Computed values

## CaBi2(O2)(PO4)2 (space group Fdd2)
r2SCAN + SOC results
r2SCAN gap with the coupling: 1.77 eV

## BaMoRuP2 (space group I-4m2)
r²SCAN results
quadrupole coupling size (Mo): 5.34 MHz
highest NQR line (Mo): 1.60 MHz
field gradient Vzz (Ru): 7.44 ×10²¹ V/m²
field gradient's asymmetry (Ru): 0.00
quadrupole coupling size (Ru): 82.8 MHz
highest NQR line (Ru): 24.8 MHz

## C14H16CuF6N8O6S2 (space group P-1)
HSE06 results
calculated band gap: 4.06 eV

## Sr4MgIn (space group P4/mmm)
r²SCAN results
mean Bader basin volume (Sr): 32.2 Å³
mean Bader basin volume (Mg): 64.1 Å³
mean Bader basin volume (In): 60.0 Å³